Simulation summary

Formula	Space group	Case	Method	Remark	Result
amorphous In-Zn oxide (In:Zn = 1:3)	-	Zn atom (bonded to 4 O at 1.90 to 1.98 Å), defect-free, quenched sample 7	r2SCAN	such values missed their lab check; a learned potential made the glass	⁶⁷Zn NMR quadrupolar coupling parameter C_Q -14.6 MHz; quadrupole asymmetry parameter η 0.72
the reaction Ti(N(CH3)2)3Cp(g) + 2 SiH3CH3(g) → TiSi2(s) + 3 CH3NCH2(g) + 7/3 CH3CCH(g) + 16/3 H2(g)	-	-	optB88-vdW//rev-vdW-DF2	this method missed its lab check, putting depositions too far uphill	electronic contribution to the reaction energy 9.05 eV; free energy of reaction, ΔG$_r$, at 200 °C and a partial pressure of 1 bar for each gas 3.03 eV; free energy of reaction, ΔG$_r$, at 300 °C and a partial pressure of 1 bar for each gas 1.96 eV; free energy of reaction, ΔG$_r$, at 400 °C and a partial pressure of 1 bar for each gas 0.89 eV
CH$_2$CH$_2$OH adsorbed on the Rh(111) surface with 1.9 preadsorbed Cp ligands per nm²	-	1.57 nm² cell	rev-vdW-DF2	-	d(C_ads–Rh_surf), shortest 2.09 Å; d(O_ads–Rh_surf), shortest 2.29 Å; maximum C–H bond distance in the adsorbate 1.11 Å; length of the C–C bond in the adsorbed state 1.51 Å; r(C–O) within the adsorbate 1.46 Å; r(O–H) within the adsorbate 0.98 Å
sapphire (Al$_2$O$_3$)	-	Li$_\text{Al}$ center, charge -1, spin 1/2, about C1 symmetry, nucleus: O with 3 Al at 1.87 to 2.01 Å, with the most spin	HSE06	-	¹⁷O principal hyperfine coupling constant (smallest in magnitude) 69.2 MHz; ¹⁷O HFC principal value A$_{ii}$ (second largest in magnitude) 69.4 MHz; largest-magnitude principal value of the ¹⁷O hyperfine tensor -294 MHz; core-polarization contribution to the ¹⁷O isotropic hyperfine coupling constant 102 MHz
α-cristobalite SiO$_2$ (101) with silanol number α$_{OH}$ = 4.9 nm⁻² (single silanols)	-	O atom (in C3H9O4Si; bonded to 2 O) of the adsorbed product of the step O-SiMe2(OMe)* + O3 → O-SiMe(OMe)(OOOMe)* (earlier: SiMe2(OMe)2 binds at O-H and loses OMe as MeOH), coverage 0.61 per nm²	r2SCAN on r2SCAN+rVV10 geometries	the product may have lower forms; less sure, as electrons probably drifted into a level that the hole pulls down	net Bader charge of the core-ionized oxygen atom, core-hole charge included 0.02 e; number of electrons gained by the adsorbate on core-hole formation from Bader analysis, which overestimates the charge transfer 0.08
hexafluorobutadiene adsorbed on bare GaAs(110)	-	coverage 0.74 per nm², intact	r2SCAN+rVV10	-	slab deformation energy 1.11 eV; molecular deformation energy on adsorption 4.10 eV; ΔE$_{int}$ of the deformed adsorbate and slab -6.35 eV; nonlocal dispersion component of E$_{ads}$ -0.42 eV
amorphous In-Ga-Zn oxide (In:Ga:Zn = 1:4:1)	-	O atom (bonded to 1 In and 2 Ga; 3.15 Å from the defect) at an O vacancy holding two H (charge +2; as one H on metal and a hydroxyl; the missing O was bonded to 2 Ga and 1 Zn; nearest metals Ga at 1.8 Å, Ga at 1.9 Å, Zn at 2.6 Å, Ga at 2.9 Å and Ga at 3.7 Å)	r2SCAN	such values missed their lab check; a learned potential made the glass	NQCC C_Q for ¹⁷O 4.11 MHz; quadrupole asymmetry parameter η 0.39
clean Ta(110) surface	-	C atom (in C8H10O2Ru; bonded to 3 H and C; one of 2 alike) of the adsorbed product of the step Ru(dmbd)(CO)3 → Ru(dmbd)(CO)2* + CO* (dmbd = 2,3-dimethylbutadiene), coverage 0.81 per nm²	r2SCAN ΔSCF on r2SCAN+rVV10 geometries	not checked against measurements; the product may have lower forms	initial-state part of the C 1s shift (relative to C bonded to 3 H and C in gaseous Ru(dmbd)(CO)3, after adding the adsorbate-free surface's work function) 0.34 eV
perovskite SrZrO3 with 1 N for O and 1 F for O in 8 formula units	-	lowest arrangement found, stress-free, space group P1, pseudocubic axes a ≤ b ≤ c	LDA	not checked against measurements; includes local shifts around the defects	mean polar off-centring of zirconium along the a axis 0.010 Å; mean Zr polar displacement ⟨u$_b$⟩ 0.007 Å; average c-axis polar displacement of zirconium atoms 0.001 Å
InGaZnO$_4$ (amorphous, surface OH: 6.9 nm⁻²)	-	band of the symmetric N-C stretch of CH3 bonded to N (one mode per cell) at the reacting site before the step O-H* + O-SiMe2(NMe2)* → (O)2SiMe2* + HNMe2 (earlier: SiMe2(NMe2)2 binds at O-H and loses NMe2 as HNMe2), 1.2 nm² cell	PBEsol	one small patch, and a learned potential made the glass	mean bond distance of the stretching bonds 1.465 Å
gas-phase dissociation CoCp(thf) → CoCp + THF	-	thf: tetrahydrofuran	ωB97M-V//ωB97X-D3(BJ)	not checked against measurements	bond dissociation energy (BDE) at 0 K 1.05 eV
Si$_{42}$C$_{10}$O$_{64}$ model of amorphous silicon oxycarbide containing 9 at.% carbon and no hydrogen	-	reaction Si-C + H2S → Si-SH + H-C of one molecule with one Si-C bond, at one 1.94 Å bond picked for a low transition state, with the attacked Si bonded to 3 O and 1 C, and the leaving C to 4 Si at angles of 106°, 110° and 114° to the bond	PBE0-D3(BJ) on r2SCAN+rVV10 geometries	the glass is a bond-switching model	computed electronic gap of the cell at k = 0 before the gas molecule enters 7.16 eV; computed supercell band gap at Γ with the unreacted molecule nearby 5.88 eV; computed zone-center band gap of the transition-state supercell 5.46 eV; computed band gap E$_g$ of the simulation cell (Γ point, product) 6.66 eV
monoclinic HfO$_2$	P2$_1$/c, #14	V$_\text{O}$-Al$_\text{Hf}$ pair, on the O site with 3 Hf neighbours at a mean 2.08 Å, net spin 1 μB at charge 0 and 0 μB at charge -1, in a metastable form at charge -1	r2SCAN	such values missed their lab check	Franck–Condon shift d$_{FC}$ in charge state 0, from the geometry of charge state -1 1.01 eV; Huang–Rhys factor on the q = 0 potential energy surface, starting from the q = -1 structure 32; effective phonon energy ħΩ in charge state 0, along the 0/-1 configuration coordinate 26 meV; Franck–Condon shift d$_{FC}$ in charge state -1, from the geometry of charge state 0 0.84 eV; Huang–Rhys factor on the q = -1 potential energy surface, starting from the q = 0 structure 27; effective phonon energy ħΩ in charge state -1, along the 0/-1 configuration coordinate 23 meV
Ge	Fd$\bar{3}$m, #227	(100) cleavage with Si replacing Ge atoms at the fracture plane, 1.55 Si per nm² or 1 per 4 primitive cells of the plane, neutral cell, cut between atomic planes 1.42 Å apart	HSE06 on r2SCAN geometries	not checked against measurements; the clean faces are a reconstruction, which may need heat to form	change in relaxed work of separation per Si atom (bulk-to-surface segregation energy, negative if embrittling) 0.25 eV; relaxed (W$_{sep}$ − W$_{sep}$,pure)/W$_{sep}$,pure 3.0 %; ideal work of separation to form two relaxed surfaces 2.11 J/m^2
(Mg, Si)-codoped w-AlN with Mg on 16.7% and Si on 16.7% of cation sites	-	(0001) film at +2% biaxial strain, one quasi-random Al32Mg8Si8N48 cell, uniform polarization reversal through the layered hexagonal structure	r2SCAN+rVV10	this method missed its lab check; real films switch at far lower fields	intrinsic E$_c$ from the steepest slope of the path (forward) 30.8 MV/cm; E$_c$,int from the path's maximum slope, backward direction 30.8 MV/cm
amorphous Ga-Zn-O with Ga:Zn = 2:1	-	O atom (bonded to 2 Ga and 1 Zn; 2.96 Å from the defect) at interstitial H (charge -1; as a hydroxyl; nearest metals Ga at 2.4 Å, Ga at 2.4 Å, Ga at 2.7 Å, Zn at 2.8 Å and Ga at 3.1 Å)	HSE06 on r2SCAN geometries	such values missed their lab check; a learned potential made the glass; metals trap two of the electrons; includes a lasting rearrangement of the glass	NQCC C_Q for ¹⁷O 5.92 MHz
B-doped silica glass with B/Si = 4/15 (simulated as Si$_{30}$B$_8$O$_{72}$)	-	reaction B-O + HCl → B-Cl + H-O of one molecule with one B-O bond, at one 1.36 Å bond picked as typical, with the attacked B bonded to 3 O, and the leaving O to 1 B and 1 Si at an angle of 143° to the bond	r2SCAN on r2SCAN+rVV10 geometries	the same calculation in r2SCAN+rVV10 missed its lab check on reaction energies; the glass is a bond-switching model	energy of reaction from the separated gas molecule and glass, negative when energetically favored 0.89 eV
Ga$_7$AlAs$_8$	F$\bar{4}$3m, #216	Mg$_\text{Al}$ center, an ordered alloy, in the growth that favours it most, with chemical potentials relative to the elements of -1.28 eV for Mg and -1.19 eV for Al	r2SCAN with HSE06 band edges + a hydrogenic model with r2SCAN's band mass	not checked against measurements	E$_f$(q = 0, E$_F$ = E$_{VBM}$) 1.12 eV
V_O + H near the interface of o-Hf$_{0.5}$Zr$_{0.5}$O$_2$(100) on amorphous SiO$_2$	-	1.8 Å into the orthorhombic Hf0.5Zr0.5O2 from interface 2	HSE06	one site in one model; the passivant doesn't stay bonded at the defect; its depth differs with its charge	integrated spin density in charge state +2 1 μ_B; nearest-neighbor distance of the H atom, to O, charge state +2 0.965 Å; partial charge of the hydrogen atom from intrinsic atomic orbitals, charge state +2 0.42 e; maximum Hirshfeld spin moment on a single atom (Zr), charge state +2 0.33 μ_B
diamond cubic Si	-	In$_\text{Si}$-Ga$_\text{Si}$ pair, net spin 1 μB at charge -1 and 0 μB at charge -2	HSE06	the pair isn't bound at some charges; such energies were too low in their lab check	vertical electron photoionization energy of the defect in charge state -2 0.21 eV; E$_{em}$ for hole capture at q = -2 (vertical, if radiative) 0.92 eV
clean GaN(10$\bar{1}$0) surface	-	intact adsorbed XeF2, coverage 1.01 per nm²	r2SCAN on r2SCAN+rVV10 geometries	at best metastable, as a reacted form is lower	adsorbate-induced vacuum level shift relative to the adsorbate-free surface -0.20 eV
rhombohedral perovskite LaAlO$_3$	-	interstitial P diffusion, path: the lowest for long-range travel, charge -1	HSE06	depends on the cell's size; not checked against measurements	activation barrier for hopping 1.23 eV
V_Ga near the interface of Al$_2$SiO$_5$ with the (0001) face of GaN	-	3.5 Å into the GaN from interface 1, the Ga face, (0001), of GaN against Al2SiO5, at a site bonded to 4 N	HISS	one site in one model; the defect moves or rebonds away from this site; includes a wider rearrangement of the stack; not converged with the cell's size; an unsure charge correction; the same calculation in HSE06 missed its lab check	Hubbard U of the defect level, U_eff, with q = +3 as the middle charge state 0.64 eV
tetragonal BaTiO3	P4mm	Ru on Ba's site, with the pure elements as reservoirs	HSE06	the perfect host is probably unstable at 0 K; a hybrid suits this metal reservoir poorly; not checked against measurements	E$_f$(q = +4, E$_F$ = E$_{VBM}$) 0.48 eV
layered hexagonal (held flat) AlN with Zn on 16.7% of the cation sites and Ti on 16.7% of the cation sites	-	clamped to the wurtzite phase's (0001) plane at +3% biaxial strain, one quasi-random Al32Zn8Ti8N48 cell	LDA	not checked against measurements	a 3.237 Å; unit-cell parameter c 4.310 Å
SiMe3Cl adsorbed on Pt(111), with a quarter layer of O in fcc hollows (2×2)	-	coverage 0.94 per nm², intact	vdW-DF2	not checked against measurements; at best metastable, as a reacted form is lower in r2SCAN+rVV10	E$_{slab}$+ads − E$_{slab}$ − E$_{ads}$,free -0.53 eV
gaseous TeH(SiH3)	-	name: hydrido(silyl)tellurium	binary-encounter-Bethe (BEB) theory on G0W0 levels//ωB97X-D3(BJ)	not checked against measurements	70 eV total electron ionisation (EI) cross-section 10.6 Å²; 100 eV total electron ionisation (EI) cross-section 9.64 Å²; 200 eV total electron ionisation (EI) cross-section 6.90 Å²; 500 eV total electron ionisation (EI) cross-section 3.74 Å²; 1000 eV total electron ionisation (EI) cross-section 2.19 Å²
one H2O molecule on free-standing monolayer h-BN with a triangular 16-atom hole (ten B and six N) whose 12 rim atoms are replaced by O	-	the relaxed defect's two sides differ, and one is called the upper	rev-vdW-DF2 on r2SCAN+rVV10 geometries	r2SCAN+rVV10 missed its lab check on the few such cases measured; partly strain, at r2SCAN+rVV10's lattice constant	barrier to pass through the sheet from the upper-side physisorption well 0.054 eV; ΔE‡ (in-pore well → highest point of the path through) 0.041 eV
reaction H2* + I* → HI* + H* on Al/Cu-terminated θ-CuAl2(101)	-	-	r2SCAN+rVV10//rev-vdW-DF2	the same calculation in rev-vdW-DF2 missed its lab check	energy barrier measured from the isolated adsorbed reactants 1.32 eV
wurtzite ZnO	P6$_3$mc, #186	V$_\text{O}$-N$_\text{O}$ pair, charge +2, Cs symmetry, local vibrational mode: the only one	HSE06 at r2SCAN's lattice	its lab check passed, but had no case like this	mode frequency (harmonic) 662 cm-1
amorphous In-Ga-O with In:Ga = 1:2	-	Ga atom (bonded to 4 O at 1.78 to 1.84 Å), defect-free, quenched sample 3	r2SCAN	such values missed their lab check; a learned potential made the glass	⁷¹Ga quadrupole coupling constant (C_Q) -18.4 MHz; quadrupole asymmetry parameter η 0.74
Al3Li	Pm-3m	interstitial O next to a vacancy of Li	PBEsol + defect scattering theory	not checked against measurements; probably only metastable against splitting into two defects	residual resistivity per atomic percent in the dilute limit 7.36 μΩ cm per at.%